Computed values

compound  space group  system  theory  cleavage energy Ecl [J/m^2]
Sn2ZnO3  Pmmn  sheet, 1 layer  DFT (LDA)  0.23
Sc2S3  P-3m1  sheet, 2 layers  MACE-MPA-0+D3(BJ) (machine-learned potential)  0.33
Mo2S2SeTe  Pm  sheet, 4 layers  rVV10  0.52
CuCN2  Cmcm  sheet, 1 layer  r2SCAN+D3(BJ)  0.58
Hf2Zr3S7Se3  Cm  sheet, 2 layers  SevenNet-0+D3(BJ) (machine-learned potential)  0.44
Ag2MoBr6  R-3  sheet, 1 layer  rVV10  0.32
In2PbF4  I4/mmm  sheet, 2 layers  DFT (LDA)  0.48
WSnS4  Pmmn  sheet, 2 layers  r2SCAN+rVV10  0.36
ε-InSe  P-6m2  sheet, 3 layers  r2SCAN+D3(BJ)  0.25
ordered MgBr0.5I1.5  Pm  sheet, 2 layers  DFT (LDA)  0.17
Zr2Se3Te  Cc  sheet, 2 layers  rVV10  0.36
HfZrSnSe6  R3  sheet, 1 layer  r2SCAN+D3(BJ)  0.31
ScBiSb2Se6  Cm  sheet, 1 layer  DFT (LDA)  0.25
MgSn7O8  Amm2  sheet, 1 layer  SevenNet-0+D3(BJ) (machine-learned potential)  0.41
Al3B5N5P3  Cm  sheet, 2 layers  r2SCAN+D3(BJ)  0.44
ZrMoSe4  Cm  sheet, 1 layer  rVV10  0.45
WMoS3Se  Pmc21  sheet, 3 layers  r2SCAN+D3(BJ)  0.50
BiSeBr  P3m1  sheet, 1 layer  r2SCAN+D3(BJ)  0.24
Mo4ReS8Se2  Cm  sheet, 2 layers  rVV10  0.51
PoHgSe2  C2/m  sheet, 2 layers  r2SCAN+D3(BJ)  0.51
PdSe6I2  P-1  sheet, 1 layer  r2SCAN+D3(BJ)  0.35
TlF  Pbcm  sheet, 2 layers  r2SCAN+rVV10  0.34
Al2Te5  C2/m  sheet, 2 layers  rVV10  0.37
HfTaSe  P4/nmm  sheet, 2 layers  rVV10  0.62